Simulation summary

## SrZrPI(11-20) surface [R3m], 6.1 Å thin film
DFT-PBEsol results
average DOS within approximately ±0.2 eV of the Fermi level: 0.671 states/eV per atom

## ZrNb3C3 [R3m]
HISS results
average DOS within approximately ±0.2 eV of the Fermi level: 0.589 states/eV per atom

## Sc5Au4In(101) surface [P4/mmm], 9.9 Å thin film
DFT (LDA) results
average DOS within approximately ±0.2 eV of the Fermi level: 1.031 states/eV per atom

## Ru2PtGa3 [Cmmm], (010) surface, 12.7 Å film
EV93 results
average DOS within approximately ±0.2 eV of the Fermi level: 0.425 states/eV per atom